Computed values

Q: What does revPBE give for ordered Hg0.5Zn0.5Se0.5Te0.5 (11-20) in R3m, #160 (8.6 Å film)?
A: The electron affinity (EA) is 3.94 eV.

Task: estimate the PBEsol result for GaAlInP3 (11-20) in P3m1, #156 (5.9 Å film).
Answer: electron affinity (EA) 4.96 eV

Q: What does HSE06@PBE give for monoclinic HfO2 (010) (5.2 Å film)?
A: The electron affinity (EA) is 1.64 eV.
Experimentally, HfO2 (phase not stated) has an electron affinity of 2.7 eV.

Q: What does r2SCAN give for hexagonal diamond Sn (10-10) in P63/mmc, #194 (4.0 Å film, hydrogen-capped)?
A: The electron affinity (EA) is 3.55 eV.

Task: estimate the PBEsol result for TlAlPAs (11-20) in P3m1, #156 (8.2 Å film).
Answer: electron affinity (EA) 4.21 eV

Q: What does SCAN give for the (110) surface of MgWO4 in I41/amd (9.5 Å film)?
A: The electron affinity (EA) is 3.30 eV.

Q: What does PBE give for the (010) surface of K2AgTaS4 in Fddd (13.5 Å film)?
A: The electron affinity (EA) is 3.04 eV.

Q: What does r2SCAN+D3(BJ) give for an atomically thin sheet of Bi3SbS2Te4 in Cm, #8 (2 layers) (remark: doubtful)?
A: The electron affinity (EA) is 4.28 eV.